Computed values

We ran PBEsol on HSE06 geometries on an O-site vacancy complexed with a substitutional N impurity at the O site in rutile germanium(IV) oxide (#136) (charge 0, spin 1/2, about C2v symmetry, nucleus: Ge with 5 O at 1.83 to 1.87 Å, with the most spin) (remark: this charge is never the stable one; the sign means little, as η is near 1) and found that its ⁷³Ge quadrupolar coupling constant is 17.3 MHz.